Compound & Symmetry & System & Functional & Result & experimental value \\
\hline
SrPb$_{4}$Se$_{5}$ & I4/m & - & r2SCAN+rVV10 & E$_{f}$ -1.01 eV atom⁻¹ & - \\
magnesium titanate & R-3 & temperature: 300 & Boltzmann equation in PET-MAD, on a structure that the potential relaxed and DFT didn't & orientationally averaged κ$_{ph}$ at T = 300 K from the BTE with MLIP force constants 12.31 W/m·K; lattice thermal conductivity along the most conductive direction at 300 K from the Boltzmann transport equation with a machine-learned potential 12.33 W/m·K; phonon thermal conductivity κ$_{ph}$ in the direction where it is lowest, from the Boltzmann equation with an ML potential at 300 K 12.30 W/m·K; MLIP-based Boltzmann-transport lattice thermal conductivity anisotropy (highest/lowest direction) at 300 K 1.00; mean phonon thermal conductivity κ$_{ph}$ at 300 K for isotopically pure material (Boltzmann transport, machine-learned force field) 12.45 W/m·K; phonon ⟨Γ/ω⟩ at 300 K (MLIP, BTE) 1.78 % & thermal conductivity = 7.53 W/(m K) (commercial dielectric ceramic grade) \\